DFT results

KTh2Ga2Ge2N2 (space group P-3m1), (0001) surface by r2SCAN+rVV10 → surface energy 0.23 J/m²
orthorhombic SrGe<sub>2</sub>B<sub>2</sub>O<sub>8</sub> (space group Pnma, No. 62), (010) face by DFT (r2SCAN) → surface energy 0.79 J/m²
monoclinic PbCu<sub>4</sub>Au<sub>3</sub>O<sub>12</sub> (lead copper gold oxide) (space group P2, No. 3), (101) face by DFT (r2SCAN) → surface energy 0.91 J/m²
orthorhombic Ti<sub>2</sub>BeN (titanium beryllium nitride) (space group Cmcm, No. 63), (130) face by DFT (PBEsol) → surface energy 2.19 J/m²
Eu2Pa2O7 (space group Fd-3m), (111) surface by DFT (r2SCAN) → surface energy 0.94 J/m²
Pd2IrSbTe2 (space group Pnma), (001) surface by DFT (PBEsol) → surface energy 0.59 J/m²
rhombohedral (COS)(CO<sub>2</sub>)<sub>7</sub> (space group R3, No. 146), (2-1-13) face by r2SCAN+rVV10 → surface energy 0.12 J/m²
monoclinic SbAs<sub>3</sub> (space group Cm, No. 8), (010) face by r2SCAN+rVV10 → surface energy 0.97 J/m²
orthorhombic perovskite LaGaO<sub>3</sub>, (012) face by DFT (r2SCAN) → surface energy 1.30 J/m²
hexagonal Ta<sub>4</sub>Si<sub>3</sub>N<sub>8</sub> (space group P6<sub>3</sub>/mmc, No. 194), (0001) face by DFT (r2SCAN) → surface energy 1.85 J/m²
cubic Cs<sub>2</sub>HfW<sub>3</sub>O<sub>12</sub> (cesium hafnium tungsten oxide) (space group P4<sub>3</sub>32, No. 212), (100) face by DFT (r2SCAN) → surface energy 0.73 J/m²
tetragonal intermetallic Mo<sub>2</sub>NiRu (space group I4/mmm, No. 139), (111) face, non-spin-polarized by DFT (r2SCAN) → surface energy 2.99 J/m²
cubic intermetallic In<sub>3</sub>Bi (space group Pm-3m, No. 221), (111) face by r2SCAN+rVV10 → surface energy 0.45 J/m²
hexagonal GaZr<sub>3</sub>N<sub>2</sub> (gallium zirconium nitride) (space group P6<sub>3</sub>/mmc, No. 194), (10-11) face by DFT (r2SCAN) → surface energy 1.79 J/m²
hexagonal Ti<sub>3</sub>CrC<sub>4</sub> (titanium chromium carbide) (space group P6<sub>3</sub>/mmc, No. 194), (10-10) face by DFT (r2SCAN) → surface energy 2.44 J/m²
orthorhombic Y<sub>2</sub>C<sub>2</sub>Te (space group Pnma, No. 62), (012) face by r2SCAN+rVV10 → surface energy 1.13 J/m²
trigonal AlSi<sub>2</sub>C<sub>2</sub>N (space group P3m1, No. 156), (01-13) face by DFT (r2SCAN) (remark: may be polar) → surface energy 3.12 J/m²
rhombohedral Ba<sub>3</sub>Sb<sub>2</sub>Te<sub>6</sub> (space group R-3c, No. 167), (0001) face by DFT (r2SCAN) → surface energy 0.16 J/m²
rhombohedral RbYTeSe (space group R3m, No. 160), (10-17) face by DFT (r2SCAN) → surface energy 0.36 J/m²
Ti8Ge15RuO48 (space group P1), (100) surface by DFT (r2SCAN) (remark: may be polar) → surface energy 0.64 J/m²
orthorhombic Pd<sub>4</sub>Hg<sub>5</sub>Sb (palladium mercury antimonide) (space group Cmmm, No. 65), (151) face by DFT (r2SCAN) (remark: perhaps lowered by a distortion) → surface energy 0.51 J/m²
AcRh2Si2 (space group P21/c), (110) surface by DFT (r2SCAN) → surface energy 1.28 J/m²
tetragonal intermetallic MgTaAl<sub>2</sub> (space group P4/mmm, No. 123), (001) face by DFT (r2SCAN) → surface energy 0.96 J/m²
orthorhombic intermetallic Ti<sub>4</sub>CuAu<sub>3</sub> (space group Pmm2, No. 25), (120) face by DFT (PBEsol) → surface energy 1.91 J/m²
BaAg2SiSe3S (space group Cm), (021) surface by r2SCAN+rVV10 → surface energy 0.46 J/m²
tetragonal YCuOBr<sub>2</sub> (space group P4/nmm, No. 129), (001) face, alt. termination by DFT (r2SCAN) → surface energy 0.23 J/m²
orthorhombic intermetallic KCoGa<sub>4</sub> (space group Pmma, No. 51), (001) face, non-spin-polarized by r2SCAN+rVV10 → surface energy 0.48 J/m²
monoclinic Ag<sub>4</sub>MgCd<sub>8</sub>In<sub>3</sub>Se<sub>15</sub>I (space group Pm, No. 6), (100) face by DFT (r2SCAN) → surface energy 0.35 J/m²
Ba8Hf3Ta4O24 (space group Cmmm), (221) surface by DFT (r2SCAN) → surface energy 1.26 J/m²
orthorhombic VPO<sub>4</sub> (space group Cmcm, No. 63), (011) face by DFT (r2SCAN) → surface energy 1.09 J/m²
triclinic K<sub>15</sub>Ga<sub>7</sub>Al<sub>8</sub>O<sub>27</sub>(NH)(OH)F<sub>3</sub> (space group P1, No. 1), (011) face by DFT (r2SCAN) (remark: may be polar) → surface energy 0.86 J/m²
monoclinic intermetallic Y<sub>2</sub>GaSn (space group P2<sub>1</sub>/m, No. 11), (111) face by DFT (PBEsol) → surface energy 1.09 J/m²